Computed values

Crystal  Space group  Functional  Mixing enthalpy with respect to I4/mmm Cs₂TeCl₄I₂ and I4/mmm K₂TeCl₄I₂ [meV/atom]
Cl4 Cs1 I2 K1 Te1  No. 119  WC  2.432